First-principles data

| Crystal | Case | Theory | Remark | Core-level O 1s binding-energy shift (relative to its element's mean in the defect-free film) [eV] |
|---|---|---|---|---|
| a-Ga-Zn-O (cation ratio Ga:Zn = 1:2) | O atom (neighbours Ga at 1.87 Å (which has 4 O), Zn at 1.89 Å (3 O), Zn at 1.92 Å (3 O); 2.69 Å from the defect) at an O vacancy holding one H (charge +1; as H on metal; the missing O was bonded to 1 Ga and 2 Zn; nearest metals Ga at 1.8 Å, Zn at 1.9 Å, Zn at 2.4 Å, Zn at 3.3 Å and Zn at 3.4 Å) | LAK ΔSCF on r2SCAN geometries | not checked against measurements; a learned potential made the glass; without the cell's charged background, about 0.2 eV higher per unit of positive charge | 0.16 |